Calculated properties

Compound & Space group & Theory & Remark & Fermi surface area (both spin channels included) [Å⁻²] & Average Fermi velocity [×10⁵ m/s] & Density of states at the Fermi level [states/(eV atom)] \\
\hline
Au-Ti-Al compound Au$_{2}$TiAl & Fm$\bar{3}$m, cubic & HSE & not checked against measurements; the lattice has imaginary phonons at 295 K in one or more functionals; this method has a lower state, which isn't used & 22.7 & 7.26 & 0.335 \\
LuSi (lutetium monosilicide) & Cmcm, orthorhombic & RPBE & not checked against measurements & 18.9 & 5.46 & 0.463 \\